[PBEsol on HSE06 geometries] β-trisilicon tetranitride (P6₃/m, no. 176), vacancy-P pair (Va_N–P_Si), net charge -1, electron spin 1/2, host N site with 3 bonds to Si averaging 1.74 Å, symmetry close to C1 (remark: this charge is never the stable one): net unpaired spin on all nitrogen atoms combined = 0.30 electrons, net unpaired spin on all phosphorus atoms combined = 0.21 electrons, net unpaired spin on all silicon atoms combined = 0.48 electrons
[PBEsol on HSE06 geometries] wurtzite ZnO (P63mc), N on O's site next to interstitial Zn, charge +2, spin 1/2, about C1 symmetry: net unpaired spin on all nitrogen atoms combined = 0.41 electrons, net unpaired spin on all oxygen atoms combined = 0.41 electrons, net unpaired spin on all zinc atoms combined = 0.18 electrons
[HSE06 hybrid DFT] Si2N2O (Cmc21), vacancy of O next to a vacancy of O, charge -1, spin 1/2, about Cs symmetry: net unpaired spin on all nitrogen atoms combined = 0.26 electrons, net unpaired spin on all oxygen atoms combined = 0.03 electrons, net unpaired spin on all silicon atoms combined = 0.72 electrons
[HSE06 hybrid DFT] alpha-quartz SiO2 (P3221), N on O's site, charge 0, spin 1/2, about C1 symmetry: net unpaired spin on all nitrogen atoms combined = 0.88 electrons, net unpaired spin on all oxygen atoms combined = 0.10 electrons, net unpaired spin on all silicon atoms combined = 0.02 electrons